Calculated properties

According to PBE, TaWC₂ (R-3m) (-1.2% uniaxial strain along [1-100]) has a mean carrier speed at the Fermi energy of 7.460 10⁵ m/s, an E(ε) − E(0) of 2.323 meV atom⁻¹ and a stress along the uniaxial loading direction (positive for tension) of -5.674 GPa.

At the r2SCAN level, Ag₃In₃Bi₂ (Pm) (+2% biaxial strain in the (001) plane, other dimensions held) shows a DOS near EF (about ±0.2 eV) of 0.377 states/eV per atom, an E(ε) − E(0) of 5.541 meV atom⁻¹ and a mean in-plane stress σ∥ (positive = tensile) of 1.713 GPa.

According to vdW-DF-C09, L21 LuCu₂In (remark: doubtful: it includes the strain energy of another functional's geometry) has a formation enthalpy of -0.3 eV per atom.

At the LDA level, sodium hexafluorophosphate (NaPF₆) (R-3) shows a G_VRH of 18.49 GPa, a polycrystalline Young's modulus (Hill) of 48.87 GPa, a C11 of 76.59 GPa, a C12 of 27.59 GPa and a C13 of 32.70 GPa.

According to PBE, Si8C7Ge (Pm) (-1% biaxial strain in the (001) plane) has a cell length a of 5.519 Å, a b of 3.121 Å, a unit-cell edge length c of 10.63 Å, a calculated density of 3.459 g/cm³, a mean nearest-neighbour distance of 1.919 Å and a shortest Ge nearest-neighbour distance of 2.201 Å.

According to PBE+D3(BJ), tetragonal stannous oxide (+1.6% biaxial strain in the (100) plane, other dimensions held) has a frequency of the lowest Γ-point optical mode (negative values denote imaginary frequencies) of 107.3 cm-1.

At the PET-OMat-S (machine-learned potential) level, FeIr₃ (Pm-3m) (remark: not the ground state) shows a frequency of the lowest Γ-point optical mode (negative values denote imaginary frequencies) of 102.5 cm-1.

According to PBE, Ti₃C₂F (P-4m2) has a mean atomic volume of 12 A^3/atom.

According to PET-OMat-S (machine-learned potential), ScGa₂N₃ (P3m1) has a C44 of 57.75 GPa.

At the PBE level, Ru3MnO8 (C2/m) shows a cell length a of 9.024 Å, a b of 6.097 Å, a unit-cell edge length c of 4.514 Å, a calculated density of 6.500 g/cm³, a mean nearest-neighbour distance of 1.931 Å and a ∠(a, c) of the conventional cell of 90.12 °.

At the GFN1-xTB (tight binding) level, alpha-silicon nitride shows a hole conductivity effective mass (directional harmonic mean) of 2.397 m₀.

At the HSE06@PBE level, MgZnO₂ (Cm) shows a calculated band gap Eg of 3.6 eV. In the lab, Mg0.5Zn0.5O (alloy) shows a band gap of 4.5 eV (film).